Computed values

| compound | symmetry | case | functional | remark | result | experiment |
|---|---|---|---|---|---|---|
| Sb2 Sc3 Sn1 | Cmcm, No. 63 | - | r²SCAN | - | mean atomic volume 24.9 Å³/atom | - |
| Mo1 N5 Sr5 | C2/m, No. 12 | - | r2SCAN+rVV10 | - | κ_L along a at room temperature (BTE, r2SCAN) 2.41 W/m-K; b-axis lattice thermal conductivity at room temperature from the Boltzmann transport equation with r2SCAN 2.61 W/m-K; c-axis phonon thermal conductivity κ_ph at room temperature (Boltzmann transport equation, r²SCAN meta-GGA) 1.48 W/m-K; Λ_50 at room temperature (phonon BTE, r2SCAN) 39.4 nm; average LTC at room temperature excluding isotope scattering, from r2SCAN Boltzmann transport calculations 2.20 W/m-K; four-phonon scattering fraction for heat-carrying modes at room temperature from the Boltzmann transport equation with r2SCAN 7.0 % | - |
| TiAl3-type NbGa3 | - | - | r²SCAN | - | enthalpy of formation -0.35 eV per atom | - |
| Ca2 Cr1 Nb1 O6 | P2_1/c, No. 14 | - | r2SCAN+U | - | maximum magnetic moment on an individual atom 2.39 Bohr magnetons; μ_0M 0.00 T; min(E_non-FM) − E_FM -13 meV per magnetic atom | - |
| BaUO3 | Pnma | - | Meep, on r2SCAN with the gap of HSE06 | - | wire-grid PER at 248 nm 3.8 dB; wire-grid transmittance T at λ = 248 nm 84 % | - |
| B2 Er2 Li2 O10 Se1 | P2_1/c, No. 14 | - | r²SCAN | 4f moments left out | net magnetic moment μ 0.00 μ_B/atom | - |
| O8 Rb2 Ti1 V2 | P4bm, No. 100 | - | r²SCAN | - | enthalpy of formation -2.71 eV per atom | - |
| In1 Na3 O4 Rb2 | Pnnm, No. 58 | - | HSE06+D3 | - | theoretical electronic band gap 3.70 eV | - |
| Nd4 O13 Si3 Sr1 | P6_3, No. 173 | - | HSE06 | 4f levels left out | theoretical electronic band gap 6.37 eV | - |
| MnNi3Ga | I4/m | - | r²SCAN | - | mass density 8.62 g/cc; cohesive energy 4.32 eV per atom; total density of states (TDOS) at E_F 0.469 per eV per atom | - |
| Au2 Bi2 Ce3 Sb1 | P6_3/mmc, No. 194 | - | r2SCAN+rVV10 | - | mass density 9.68 g/cc; signed distance to the hull of all other phases (positive above) 15 meV per atom; cohesive energy 4.54 eV per atom; total density of states (TDOS) at E_F 0.04 per eV per atom | - |
| Ir1 Zr2 | I4/mcm, No. 140 | - | r²SCAN | - | mass density 10.19 g/cc; signed distance to the hull of all other phases (positive above) 33 meV per atom; cohesive energy 6.89 eV per atom; total density of states (TDOS) at E_F 0.97 per eV per atom | - |
| Al8 Fe4 Th1 | I4/mmm, No. 139 | - | r²SCAN | - | TDDFT absorption depth at 30.4 nm 46.3 nm; TDDFT absorption depth at 58.4 nm 23.0 nm; TDDFT reflectance at 30.4 nm 0.39 %; TDDFT reflectance at 58.4 nm 5.7 % | - |
| V2RuN | P63/mmc | - | isotropic Eliashberg theory in r2SCAN | - | superconducting T_c within the isotropic approximation to Eliashberg theory 2.1 K | - |
| L10 FeNi | P4/mmm | - | r²SCAN | - | mass density 8.55 g/cc; signed distance to the hull of all other phases (positive above) -7 meV per atom; cohesive energy 4.75 eV per atom; total density of states (TDOS) at E_F 0.61 per eV per atom | FeNi (tetrataenite, P4/mmm): density 8.275 g/cm³ (calculated from cell) |
| chalcopyrite LiInSe2 | I-42d | - | r²SCAN | - | TDDFT absorption depth at 30.4 nm 65.3 nm; TDDFT absorption depth at 58.4 nm 25.6 nm; TDDFT reflectance at 30.4 nm 0.07 %; TDDFT reflectance at 58.4 nm 2.6 %; absorption length ratio L_abs(30.4 nm)/L_abs(58.4 nm) 2.5 | - |
| Nb2 O7 Sn2 | C2/m, No. 12 | - | r²SCAN | - | mean atomic volume 14.3 Å³/atom | - |
| Fe3 Mg3 O16 P4 | P1, No. 1 | - | r²SCAN | - | TDDFT absorption depth at 30.4 nm 23.0 nm; TDDFT absorption depth at 58.4 nm 8.0 nm; TDDFT reflectance at 30.4 nm 0.64 %; TDDFT reflectance at 58.4 nm 10.2 % | - |
| BiCuTe2 | Pnma | - | r²SCAN | - | mass density 7.20 g/cc; signed distance to the hull of all other phases (positive above) 42 meV per atom; cohesive energy 2.83 eV per atom | - |
| Hf1 Rh2 Si1 | Fm-3m, No. 225 | - | r²SCAN | - | hyperbolic bandwidth 0.00 eV; C* 6; CIELAB lightness 67; color coordinate a* -1; b* -6; minimum ħω_p over polarizations 4.10 eV | - |
| Ba5 Sb4 | Cmce, No. 64 | - | r2SCAN+rVV10 | - | enthalpy of formation -1.32 eV per atom | - |
| Ag1 Cd1 Cu1 Si1 Te4 | I-4, No. 82 | - | AMSET without the carriers' screening of phonons (r2SCAN's bands fitted to HSE06's, with spin-orbit coupling) | - | Seebeck coefficient calculated with AMSET at 600 K and an electron concentration of 10¹⁹ cm⁻³ -206 μV/K; Fröhlich scattering rate for electrons in the pristine material at 600 K 34.3 per ps; polar optical phonon (POP) fraction of intrinsic electron scattering at 600 K 88 % | - |
| LiNbO3-type MnTiO3 | - | - | r2SCAN+U, with HSE06's ε∞ | - | maximum phonon frequency ω_max at Γ (with NAC) 788 cm^-1; zero-frequency birefringence 0.94 | - |
| Be1 Cd1 P4 Sn2 | I-4, No. 82 | - | HSE06 | - | theoretical E_g^dir 1.59 eV | - |
| Ag3 As1 Se4 | Pmn2_1, No. 31 | - | HSE06 | - | theoretical E_g^dir 0.96 eV; theoretical band gap in the presence of spin-orbit coupling 0.92 eV | - |
| As3 Mg2 P1 Si2 | C2, No. 5 | - | r²SCAN | - | net magnetic moment μ 0.00 μ_B/atom | - |
| Al2 Ga1 Ti1 | I4/mmm, No. 139 | - | r²SCAN | - | transport spin polarisation P_t (negative for minority spin) 0.00 %; smallest principal plasma frequency 4.20 eV; ħω_p (largest principal component) 4.82 eV; bulk resistivity times mean free path, ρ_0λ 14.1 10⁻¹⁶ Ω m²; (ρλ)_min (best transport axis) 13.5 10⁻¹⁶ Ω m²; (ρλ)_max (worst axis) 15.6 10⁻¹⁶ Ω m² | - |
| Sc2Ge2O7 | P21/m | - | r²SCAN | - | enthalpy of formation -2.69 eV per atom | - |
| rhombohedral Bi2Se3 | R-3m | - | r2SCAN+D4 | - | net magnetic moment μ 0.00 μ_B/atom | - |
| As2 Pb3 | R-3m, No. 166 | - | r²SCAN | - | mass density 8.68 g/cc; signed distance to the hull of all other phases (positive above) -25 meV per atom; cohesive energy 2.94 eV per atom; total density of states (TDOS) at E_F 0.15 per eV per atom | - |
| N3 Zr4 | C2/m, No. 12 | (101) surface plane | r²SCAN | - | surface energy σ 1.65 J m⁻² | - |
| P4 S1 Sc5 | I4/m, No. 87 | (310) surface plane | r²SCAN | - | surface energy σ 0.80 J m⁻² | - |